Calculated properties

compound, space group, case, functional, remark, result
trigonal Ga2Al2TeSe3, P3m1, "neutral vacancy on the aluminum sublattice (site 2 of 4), 48-atom host supercell", r2SCAN+D3(BJ), -, mean outward shift of the defect site's first shell of neighbours -0.055 Å; largest shift of a host atom 0.556 Å
rhombohedral Al5GaAsP5, R3, -, GGA-PBEsol, -, energy of formation -0.51 eV/atom
HfTiSe2Te2, P3m1, "Bi substituting for Te (site 2 of 4), 1 in 12", LDA, -, density of states within about 0.4 eV of the Fermi level 0.442 states/eV per atom
orthorhombic CoIn2, Fddd, "(010) surface plane, 9.4 Å thick film", GGA-PBEsol, -, work function 4.19 eV
tetragonal CaGa4, I4/mmm, "lanthanum on the calcium site, 1/9 substitution", BEEF-vdW, -, density of states within about 0.4 eV of the Fermi level 0.257 states/eV per atom
YAlO3, Pnma, "Pd substituting for Al, 25% Pd", GW (G0W0@r2SCAN), -, theoretical gap between filled and empty levels 2.694 eV
monoclinic Cs2SrPb2Se4, C2/m, "neutral vacancy on the selenium sublattice (7-fold site), 27-atom host supercell", r²SCAN, -, largest shift of a host atom 0.275 Å
hexagonal Ti4CrAlN2, P-6m2, "(11-20) surface plane, 5.9 Å thick film", GGA-PBEsol, doubtful, work function 3.26 eV
monoclinic MgCd3S3Se, Cm, "(010) surface plane, 8.3 Å thick film", HSE, -, mean distance to the nearest neighbour 2.467 Å; distance between the film's outermost nuclei 6.948 Å; shortest distance between two atoms 2.380 Å
monoclinic Al7P5As2, Cm, "cadmium on the aluminum site (site 6 of 7), 1/21 substitution", r2SCAN+D3(BJ), -, substitution energy 2.15 eV
tetragonal MgSc2Hf, P4/mmm, "(110) surface plane, 9.0 Å thick film", MGGAC, -, work function 3.36 eV
rhombohedral Ba4ZrTa2RuO12, R-3m, -, BEEF-vdW, doubtful: it includes the strain energy of another functional's geometry, energy of mixing from Ba4ZrRu3O12 and Ba4ZrTa3O12 in the R-3m structure -136.3 meV/atom
trigonal LiLuSTe, P3m1, "chlorine on the tellurium site, 1/9 substitution", vdW-DF-cx, doubtful, net spin moment of the cell 0.011 μB; largest spin moment on one atom 0.001 μB
tetragonal TiNb2Mo5, I4/mmm, -, PET-MAD-S 1.6 (machine-learned potential), -, elastic constant C44 54.42 GPa; Poisson's ratio (Hill average) 0.323
delafossite PdCoO2, -, "bismuth on the cobalt site, 14.3% Bi doping", rVV10, -, density of states within about 0.4 eV of the Fermi level 0.402 states/eV per atom
monoclinic CdHg6Te7, Cm, -, optB88-vdW, -, theoretical gap between filled and empty levels 0.000 eV